Computed values

compound	space group	method	volume per atom [A^3/atom]
Al3 As1 In1 P3	#6	DFT (PBEsol)	22